First-principles data

We ran PBE+D3 on the (010) surface of Lu2InAl2As (Amm2) (6.3 Å film) (remark: doubtful: it includes the strain energy of another functional's geometry) and found that its surface energy σ is 1.16 J/m^2.
We ran GGA-PBE on the C1 N1 Nb2(11-20) surface (R-3m, #166) (7.8 Å film) (remark: doubtful: it includes the strain energy of another functional's geometry) and found that its surface energy σ is 2.62 J/m^2.
We ran CHGNet 0.3.0 (machine-learned potential) on the (010) surface of Nb2O5 (Pmmn) (19.3 Å film) and found that its surface energy σ is 0.44 J/m^2.
We ran MACE-MPA-0 (machine-learned potential) on the Hg4 S2 Se1 Te1(010) surface (Cm, #8) (6.5 Å film) and found that its surface energy σ is 0.12 J/m^2.
When the (100) surface of Pt2GeSi (Pmma) (4.9 Å film) is calculated with GGA-PBEsol, the surface energy σ is 0.81 J/m^2.
We ran r²SCAN on the Br1 Cl1 Cu1 Li1(11-20) surface (P3m1, #156) (7.8 Å film) and found that its surface energy σ is 0.13 J/m^2.
We ran GGA-PBE on the As2 In3 Sb1(11-20) surface (P3m1, #156) (8.8 Å film) (remark: doubtful: it includes the strain energy of another functional's geometry) and found that its surface energy σ is 0.37 J/m^2.
When the (11-20) surface of Ga2Al3As4Sb (R3m) (6.2 Å film) is calculated with PET-OMat-S (machine-learned potential), the surface energy σ is 0.62 J/m^2.
We ran LDA on the zinc-blende aluminum phosphide(110) surface (7.7 Å film) (remark: doubtful: it includes the strain energy of another functional's geometry) and found that its surface energy σ is 1.11 J/m^2.
When the C1 Ge4 Si3(11-20) surface (P3m1, #156) (3.7 Å film) is calculated with PET-OMat-S (machine-learned potential), the surface energy σ is 0.56 J/m^2.
When the Pb2 Pd1(101) surface (I4/mcm, #140) (9.1 Å film) is calculated with r²SCAN (remark: doubtful: it includes the strain energy of another functional's geometry), the surface energy σ is 0.56 J/m^2.
When the hafnium silicate(110) surface (F-43m, #216) (11.7 Å film) is calculated with GGA-PBE (remark: doubtful: it includes the strain energy of another functional's geometry), the surface energy σ is 1.56 J/m^2.
We ran GGA-PBEsol on the (010) surface of alpha-Bi2O3 (P21/c) (8.1 Å film) and found that its surface energy σ is 0.36 J/m^2.
When the Ge1 Sb2 Sn1 Te5(010) surface (Cm, #8) (9.3 Å film) is calculated with vdW-DF-cx (remark: doubtful: it includes the strain energy of another functional's geometry), the surface energy σ is 0.37 J/m^2.
When the In1 N4 Sc1 Y2(010) surface (Cm, #8) (5.1 Å film) is calculated with GGA-PBE, the surface energy σ is 2.18 J/m^2.
When the Se1 Sn1 Te1 Zn1(11-20) surface (R3m, #160) (10.2 Å film) is calculated with GGA-PBE (remark: doubtful: it includes the strain energy of another functional's geometry), the surface energy σ is 0.00 J/m^2.
We ran GGA-PBEsol on the (11-20) surface of MgZnTe2 (R3m) (4.4 Å film) and found that its surface energy σ is 0.29 J/m^2.
When the (111) surface of Au (Fm-3m) (16.8 Å film) is calculated with GGA-PBE, the surface energy σ is 0.70 J/m^2. Experiment gives Au (Fm-3m) a mean surface energy of 1.4 J/m² (solid-vapor).
When the (110) surface of Pb4SSe3 (P4/mmm) (6.0 Å film) is calculated with GGA-PBEsol, the surface energy σ is 0.18 J/m^2.
We ran SevenNet-0 (machine-learned potential) on the K2NiF4-type barium orthoplumbate(001) surface (13.3 Å film) and found that its surface energy σ is 0.51 J/m^2.
When the cubic calcium fluoride(111) surface (12.6 Å film) is calculated with r²SCAN+D4, the surface energy σ is 0.55 J/m^2. As measured, it has a surface energy of 0.45 J/m² (fluorite, single crystal, (111) face, cleavage).
We ran rev-vdW-DF2 on the Pd1 Ti2 Zn1(110) surface (P4/mmm, #123) (9.0 Å film) (remark: doubtful: it includes the strain energy of another functional's geometry) and found that its surface energy σ is 1.76 J/m^2.
We ran PBEsol+D3(BJ) on the As1 I2 K1 Sr2(11-20) surface (P-6m2, #187) (9.0 Å film) (remark: doubtful: it includes the strain energy of another functional's geometry) and found that its surface energy σ is 0.65 J/m^2.
When the cubic SbNa3(110) surface (5.3 Å film) is calculated with PET-OMAD-S (machine-learned potential), the surface energy σ is 0.33 J/m^2.
When the Ni1 Rb2 Te2(010) surface (Immm, #71) (12.3 Å film) is calculated with GGA-PBE, the surface energy σ is 0.34 J/m^2.
We ran r²SCAN on the Ir3 V1(111) surface (Pm-3m, #221) (6.6 Å film) and found that its surface energy σ is 2.77 J/m^2.
We ran GGA-PBEsol on the m-hafnium oxide(010) surface (7.8 Å film) and found that its surface energy σ is 2.72 J/m^2.
When the Ge2 Mo1 Si2 Ti1(100) surface (C2, #5) (6.3 Å film) is calculated with PET-OMAD-S (machine-learned potential), the surface energy σ is 1.76 J/m^2.
When the Hg2 S1 Te1(11-20) surface (R3m, #160) (6.6 Å film) is calculated with GGA-PBEsol, the surface energy σ is 0.17 J/m^2.
We ran GGA-PBE on the Ga2 In3 Sb5(100) surface (C2, #5) (10.1 Å film) (remark: doubtful: it includes the strain energy of another functional's geometry) and found that its surface energy σ is 0.51 J/m^2.
When the C2 Si1 W1(11-20) surface (R3m, #160) (4.7 Å film) is calculated with GGA-PBE, the surface energy σ is 1.90 J/m^2.
We ran GGA-PBE on the indium(0001) surface (P6_3/mmc, #194) (13.8 Å film) and found that its surface energy σ is 0.35 J/m^2. Measurements on In (phase not stated) find a mean surface energy of 0.674 J/m² (high temperature, printed temperature unit doubtful).